Computed values

PdPtSi4Ti2 (Pm, No. 6) by PBE → shortest Ti–neighbor distance in the first coordination shell 2.545 angstrom, maximum first-shell Ti–neighbour separation r_max 3.024 angstrom